Computed values

PBEsol on HSE06 geometries run on wurtzite AlN (P63mc), complex of Si replacing Al and Zr replacing Al, charge 0, spin 1, about C1 symmetry, nucleus: Al with 4 N at 1.89 to 1.94 Å, 2.8 Å from the atom with the most spin (remark: the isotropic part lacks core polarization) finished: ²⁷Al isotropic hyperfine coupling constant = 2.68 MHz, ²⁷Al anisotropic hyperfine constant b (A∥ = a + 2b) = 2.00 MHz
HSE06 run on corundum (Al2O3), complex of Ge replacing Al and Hf replacing Al, charge -1, spin 1/2, about C3 symmetry, nucleus: Al with 6 O at 1.86 to 1.99 Å, 3.33 Å from the atom with the most spin (remark: the isotropic part lacks core polarization) finished: ²⁷Al isotropic hyperfine coupling constant = -4.02 MHz, ²⁷Al anisotropic hyperfine constant b (A∥ = a + 2b) = 0.98 MHz